At the WC level, the (010) surface of HfZrN2 (C2/m) (6.3 Å film) shows a DOS near E_F (about ±0.2 eV) of 0.601 states/eV per atom.